Ag2YGaGeO6 (C2), on the lattice of Ag2InGaGeO6 by DFT-HSE06 => strong-absorption onset (α = 10 μm⁻¹) 5.094 eV, reflectivity at 589 nm 10.87 %, index of refraction at 589 nm 1.984, k (589 nm) 0.000, index of refraction at 193 nm 2.182, k (193 nm) 1.148
AgGaKFrCl₆ (F4̄3m) by DFT-HSE06 => strong-absorption onset (α = 10 μm⁻¹) 4.668 eV, reflectivity at 589 nm 8.710 %, index of refraction at 589 nm 1.837, k (589 nm) 0.000, index of refraction at 193 nm 2.075, k (193 nm) 0.387
TiMnCl₆ (R3̄) by DFT-HSE06 => strong-absorption onset (α = 10 μm⁻¹) 3.018 eV, reflectivity at 589 nm 14.58 %, index of refraction at 589 nm 2.235, k (589 nm) 0.000, index of refraction at 193 nm 1.800, k (193 nm) 0.745
Ag₂CaS₂ (P3̄m1) by r²SCAN+rVV10 => strong-absorption onset (α = 10 μm⁻¹) 3.250 eV, reflectivity at 589 nm 21.86 %, index of refraction at 589 nm 2.734, k (589 nm) 0.232, index of refraction at 193 nm 2.131, k (193 nm) 1.689
pyrite-type GeN2 (Pa-3) by DFT-PBEsol => strong-absorption onset (α = 10 μm⁻¹) 3.458 eV, reflectivity at 589 nm 23.38 %, index of refraction at 589 nm 2.872, k (589 nm) 0.000, index of refraction at 193 nm 2.380, k (193 nm) 1.742
MgZnGa2Al2O8 (Imm2), -1.5% biaxial strain in the (001) plane, other dimensions held by evGW0@r²SCAN => strong-absorption onset (α = 10 μm⁻¹) 7.428 eV, reflectivity at 589 nm 6.669 %, index of refraction at 589 nm 1.696, k (589 nm) 0.000, index of refraction at 193 nm 1.886, k (193 nm) 0.000
AlLiRb₂H₆ (Fm3̄m) by TASK => strong-absorption onset (α = 10 μm⁻¹) 6.914 eV, reflectivity at 589 nm 6.468 %, index of refraction at 589 nm 1.682, k (589 nm) 0.000, index of refraction at 193 nm 2.223, k (193 nm) 0.011
chalcopyrite MgGeP₂ by DFT-PBEsol => strong-absorption onset (α = 10 μm⁻¹) 2.138 eV, reflectivity at 589 nm 40.24 %, index of refraction at 589 nm 4.441, k (589 nm) 0.351, index of refraction at 193 nm 1.503, k (193 nm) 2.554